First-principles data

trigonal YIrBi (P31m, trigonal), neutral V_Ir (next to 3 Bi and 6 Y), 27-atom cell, from the pure elements by r2SCAN → formation energy 0.4 eV